First-principles data

Calculations on a short-circuited RuO2(100)/ZrO2(001)/RuO2(100) capacitor with a polar Pca2_1 film and O-terminated electrodes (8 cation planes thick, rutile RuO2 strained to fit the film, abrupt single-domain model, polarization counted from cubic fluorite, polarity named as it started) with TASK on r²SCAN+rVV10 geometries (remark: the same calculation in HSE06 missed its lab check; the film's middle turned into the tetragonal phase; an electrode reconstructed; sensitive to spin) yield an electron SBH at the interface on the tail side of the polarization vector of 3.22 eV, a Schottky barrier for electrons ΦBn (P toward the contact) of 3.28 eV, a hole barrier Φh at the interface with negative bound polarization charge of 2.11 eV and an EF − EV at the interface that the polarisation points towards of 2.05 eV.
With rev-vdW-DF2 with spin-orbit coupling, we obtain for a 6-layer stack of BN in Ab Bc Ca Ab Bc Ca stacking (sites lettered from the bottom, anions in capitals) (remark: not checked against measurements) a layer 6 character of the valence-band maximum (bottom layer = 1) of 0.00 %, a conduction band edge at M with respect to the vacuum level above the slab of -1.607 eV, a layer-resolved CBM weight (layer 1, numbered bottom to top) of 0.00 %, a layer-resolved CBM weight (layer 2, numbered bottom to top) of 1 %, a layer-resolved CBM weight (layer 3, numbered bottom to top) of 7 % and a layer-resolved CBM weight (layer 4, numbered bottom to top) of 21 %.
With HSE06, we obtain for polar orthorhombic (Pca21) ZrO2 with Er on 12.5% of the cation sites and compensating vacancies on 3.12% of the O sites (stress-free, one quasi-random Zr28Er4O62 cell) (remark: not checked against measurements; a more distorted form of the stress-free polar phase is lower) an a lattice parameter of 5.281 Å, a lattice constant b of 5.097 Å and a unit-cell parameter c of 5.148 Å.
With r²SCAN, we obtain for a Ga atom (bonded to 5 O; to 6 O without the defect; 2.26 Å from the defect) at an O vacancy holding one H (charge -1; as H on metal; the missing O was bonded to 4 Ga; nearest metals Ga at 1.9 Å, Ga at 2.1 Å, Ga at 2.2 Å, Ga at 2.3 Å and Ga at 3.2 Å) in am-Ga2O3 (remark: such values missed their lab check; a learned potential made the glass; metals trap two of the electrons, and in HSE06 such forms are almost never as stable as charge +1) a ⁷¹Ga quadrupolar coupling constant C_Q of -19.4 MHz and an asymmetry ηQ of the quadrupole coupling tensor of 0.43.